First-principles data

wurtzite aluminum nitride (P6_3mc, hexagonal), C_Al, net spin 1 μB at charge -2 and 0 μB at charge -3, in a metastable form at charge -2 / HISS (remark: one charge is never the lowest (negative U)) / ΔQ (-2/-3): 1.49 amu^½ Å / largest atomic displacement between the -2 and -3 charge states: 0.15 Å
a-InGaZnO (In:Ga:Zn = 1:3:2), O atom (bonded to 2 Ga and 1 Zn at 1.83 to 1.93 Å), defect-free, quenched sample 6 / HSE06 on r2SCAN geometries (remark: such values missed their lab check; a learned potential made the glass) / NQCC C_Q for ¹⁷O: 5.57 MHz